{"formula": "three-step CpRu(CO)2Et/NH3/H2 thermal ALD process for Ru on Ru(0001)", "case": "doses: 10 Pa for 2 s then 100 Pa for 10 s then 100 Pa for 10 s, with 5 s purges", "xc": "a mean-field microkinetic model on optB88-vdW//rev-vdW-DF2 (worse than guessing on published processes)", "remark": "this model missed its lab check; the model has no sink for the precursor's carbon, so any that stays limits growth; no growth of Ru, with solid C favoured; that may be false, as this functional puts deposition too far uphill; not yet steady", "net Ru deposition per ALD cycle at 100 °C [atoms/nm²]": 0.00}